r²SCAN gives tetragonal Ge<sub>3</sub>Si [#115] (-1% equibiaxial strain in (100)) a frequency of the lowest Γ-point optical mode (negative values denote imaginary frequencies) of 93.14 cm^-1. GGA-PBE predicts that rhombohedral PbTiO<sub>3</sub> [#155] has a frequency of the lowest Γ-point optical mode (negative values denote imaginary frequencies) of 21.90 cm^-1. GGA-PBEsol predicts that tetragonal InAlP<sub>2</sub> [#115] (-1% equibiaxial strain in (001)) has a frequency of the lowest Γ-point optical mode (negative values denote imaginary frequencies) of 95.43 cm^-1 and an average high-frequency dielectric constant of 9.504. EAM (force field) gives hcp Mg [P63/mmc] (-1.6% biaxial strain in the (11-20) plane) a frequency of the lowest Γ-point optical mode (negative values denote imaginary frequencies) of 120.3 cm^-1. PET-OMat-S (machine-learned potential) predicts that tetragonal ZrAlC<sub>2</sub> [#123] has a frequency of the lowest Γ-point optical mode (negative values denote imaginary frequencies) of 184.4 cm^-1. MACE-MPA-0 (machine-learned potential) gives trigonal Pt<sub>3</sub>In<sub>5</sub>Al [#156] a frequency of the lowest Γ-point optical mode (negative values denote imaginary frequencies) of 38.79 cm^-1. r²SCAN predicts that rhombohedral PbSnS<sub>2</sub> [#166] has a frequency of the lowest Γ-point optical mode (negative values denote imaginary frequencies) of -51.18 cm^-1. DFT-LDA predicts that tausonite (SrTiO<sub>3</sub>) (remark: doubtful) has a frequency of the lowest Γ-point optical mode (negative values denote imaginary frequencies) of 51.97 cm^-1.